We ran r²SCAN-D4/SMD//B3LYP-D4 on the cleavage of the Ga–O bond in the Ga(OH)₂(H₂O)–OIn(OH)₂(H₂O) cluster (a model of In, Ga, Zn or Sn oxide, e.g. IGZO or ITO) by aqueous H₃PO₄ (3 additional explicit water molecules, 1 M etchant, pathway in which the metal first binds the incoming group) (remark: this method missed its lab check; the change with temperature is unreliable; the metal has fewer neighbors than in many solids, so may react far more easily than its film; the metal may hold too few waters; ωB97M-V's barriers on metals are below measured ones; forms with a further bridge, which can be much lower, were left out) and found that its log10 of the Eyring rate per bond in s⁻¹ (80 °C, 1 mol/L of etchant) is 6.1 and its log10 of the Eyring rate per bond in s⁻¹ (160 °C, 1 mol/L of etchant) is 7.3.